Pd(100) grown on VB(010)
functional: r2SCAN+rVV10
work of separation (WoS): 5.15 J/m²
shortest interatomic distance across the interface: 2.35 angstrom
work function of Pd minus that of VB: 1.27 eV

Fm-3m Co2FeAl(110) on Pnma YScO3(001)
functional: r2SCAN+rVV10
remark: this method failed a lab check: work of separation
work of separation (WoS): 1.65 J/m²

Ba₂PCl(10-14) grown on SnO₂(100)
functional: r2SCAN+rVV10
work of separation (WoS): 1.25 J/m²
shortest interatomic distance across the interface: 2.42 angstrom
interface dipole Δ: -2.81 eV

NaCl(100) grown on Ca₄Al₆O₁₃(100)
functional: r2SCAN+rVV10
work of separation (WoS): 0.630 J/m²
shortest interatomic distance across the interface: 2.26 angstrom
interface dipole Δ: 0.993 eV

ThO₂(111) grown on CeO₂(111)
functional: r2SCAN+rVV10
work of separation (WoS): 2.10 J/m²
shortest interatomic distance across the interface: 2.39 angstrom
interface dipole Δ: -0.0893 eV

BeO(10-10) grown on ZnCr₂O₄(100)
functional: r2SCAN+rVV10
work of separation (WoS): 1.57 J/m²
shortest interatomic distance across the interface: 1.60 angstrom
interface dipole Δ: 0.407 eV

RbBr(100) grown on RhF₃(10-14)
functional: r2SCAN+rVV10
work of separation (WoS): 0.938 J/m²
shortest interatomic distance across the interface: 2.45 angstrom
interface dipole Δ: -3.15 eV

P4/mmm Ba2Nb5O9(001) on F-43m InAs(100), fit 2
functional: r2SCAN+rVV10
remark: this method failed a lab check: work of separation
work of separation (WoS): 1.12 J/m²

Co₂MnSi(110) grown on SiGe(110)
functional: r2SCAN+rVV10
remark: this method failed a lab check: work of separation
work of separation (WoS): 3.31 J/m²

NaF(100) grown on SrS(100)
functional: r2SCAN+rVV10
work of separation (WoS): 0.343 J/m²
shortest interatomic distance across the interface: 2.72 angstrom
interface dipole Δ: -0.941 eV

F-43m AlAs(110) on Pnma CaSnO3(001)
functional: r2SCAN+rVV10
work of separation (WoS): 2.00 J/m²
shortest interatomic distance across the interface: 1.85 angstrom
interface dipole Δ: 1.10 eV

CuAu₃(100) grown on MgO(100)
functional: r2SCAN+rVV10
remark: this method failed a lab check: work of separation
work of separation (WoS): 0.863 J/m²

Lu(0001) grown on SrPd₅(0001)
functional: r2SCAN+rVV10
work of separation (WoS): 5.22 J/m²
shortest interatomic distance across the interface: 2.61 angstrom
work function of Lu minus that of SrPd₅: -1.55 eV

Pm-3m TaIr3(100) on Im-3m Fe(100)
functional: r2SCAN+rVV10
work of separation (WoS): 6.29 J/m²
shortest interatomic distance across the interface: 2.57 angstrom
work function of TaIr₃ minus that of Fe: 1.30 eV

Fd-3m Si(100) on P31c Si3N4(10-10), fit 2
functional: r2SCAN+rVV10
work of separation (WoS): 2.32 J/m²
shortest interatomic distance across the interface: 1.70 angstrom
interface dipole Δ: 0.944 eV

P63/mmc Mg(10-10) on I4/mmm Pt2Si(101)
functional: r2SCAN+rVV10
work of separation (WoS): 2.63 J/m²
shortest interatomic distance across the interface: 2.54 angstrom
work function of Mg minus that of Pt₂Si: -1.38 eV

Ti(0001) grown on BaSb₂O₆(10-11)
functional: r2SCAN+rVV10
remark: this method failed a lab check: work of separation
work of separation (WoS): 5.75 J/m²

V₂Se₉(110) grown on AlInN₂(100) [wurtzite (11-20)]
functional: r2SCAN+rVV10
work of separation (WoS): 1.07 J/m²
shortest interatomic distance across the interface: 1.71 angstrom
interface dipole Δ: 0.850 eV

AgTcO₄(101) grown on In₂Ge₂O₇(010)
functional: r2SCAN+rVV10
work of separation (WoS): 0.837 J/m²
shortest interatomic distance across the interface: 2.14 angstrom
interface dipole Δ: -0.212 eV

BaSnO₃(110) grown on AgGaS₂(101), coincidence cell 2
functional: r2SCAN+rVV10
work of separation (WoS): 1.02 J/m²
shortest interatomic distance across the interface: 1.86 angstrom
interface dipole Δ: -0.748 eV

CdTe(111)B grown on SnSe(100) (Pnma)
functional: r2SCAN+rVV10
work of separation (WoS): 0.474 J/m²
shortest interatomic distance across the interface: 2.75 angstrom
interface dipole Δ: 0.617 eV

Ti₂InN(0001) grown on Rb₂Te(111)
functional: r2SCAN+rVV10
remark: this method failed a lab check: work of separation
work of separation (WoS): 1.11 J/m²

FeAl₆(001) grown on AgCu₂PS₄(010)
functional: r2SCAN+rVV10
remark: this method failed a lab check: work of separation
work of separation (WoS): 1.64 J/m²

I-4 Zr3Te(110) on Fm-3m Rb2O(110)
functional: r2SCAN+rVV10
remark: this method failed a lab check: work of separation
work of separation (WoS): 1.59 J/m²